Calculated properties

Crystal	Space group	System	Theory	Plasma energy of the free electrons [eV]
YCCl	C2/m, no. 12	-	r²SCAN+rVV10, from the optical spectrum	3.94
RhSb	Pnma	-	r²SCAN+rVV10, from the optical spectrum	3.62
YGaAl	P-6m2, no. 187	-	r²SCAN, from the optical spectrum	4.67
Cu2Al	I4/mmm, no. 139	-	r²SCAN, from the optical spectrum	7.78
RbBa3Bi4O12	Im-3m, no. 229	-	r²SCAN, from the optical spectrum	3.79
CaMoB4	P6/mmm, no. 191	-	r²SCAN, from the optical spectrum	4.63
SrGa3Si	I4mm, no. 107	wavelength: 800, thickness: 10	PBE, from the optical spectrum	5.07
Th2O2Te3	P4mm, no. 99	-	r²SCAN+rVV10, from the optical spectrum	4.72
SrMg3Ga	P4/nmm, no. 129	wavelength: 300, thickness: 10	PBEsol, from the optical spectrum	3.48
Ti2Si2N5	P-3m1	-	r²SCAN+rVV10, from the optical spectrum	3.19
Ti2Ag2Al	I4/mmm	wavelength: 300, thickness: 10	PBEsol, from the optical spectrum	4.09
KCu2S2	Pnnm, no. 58	wavelength: 633, thickness: 10	r²SCAN, from the optical spectrum	3.20
LiHg2In2	I4/mmm	-	r²SCAN+rVV10, from the optical spectrum	7.26
Ba2N3	P-1	wavelength: 633, thickness: 10	r²SCAN, from the optical spectrum	3.51
YSb4Te3	Pm-3m, no. 221	wavelength: 532, thickness: 10	PBE, from the optical spectrum	8.10
Ac2AsTe	P63/mmc, no. 194	wavelength: 633, thickness: 200	PBEsol, from the optical spectrum	3.10